Simulation summary

When the reconstructed clean β-Si<sub>3</sub>N<sub>4</sub>(0001) surface after adsorption of 4.0 Cl/nm² (lateral cell area of 1.50 nm²) is calculated with HSE06//r²SCAN+rVV10 (remark: a rebuilt layer, which a real surface needn't reach), the shift of the vacuum level from the unmodified surface (against the potential deep in the slab) is 0.15 eV. When a rearranged form of α-cristobalite SiO2(101) with NH2, after adsorbing 1.2 HCl per nm² (1.63 nm² cell) is calculated with rev-vdW-DF2//r²SCAN+rVV10 (remark: the surface is metastable, as it has a lower form), the shift of the vacuum level from the unmodified surface (against the potential deep in the slab) is 1.07 eV. When Ge(100)-(2×1):Cl (one Cl on each dimer atom) with 6.3 Cl per nm² replaced by F (lateral cell area of 1.28 nm²) is calculated with HSE06//r²SCAN+rVV10 (remark: r2SCAN+rVV10 missed its lab check on level shifts), the shift of the vacuum level from the unmodified surface (against the potential deep in the slab) is 0.88 eV. We ran RPBE//r²SCAN+rVV10 on initially clean GaN(10-10) with 3.0 nm⁻² of N replaced, each by 3 F (lateral cell area of 0.99 nm²) and found that its shift of the vacuum level from the unmodified surface (against the potential deep in the slab) is 3.19 eV.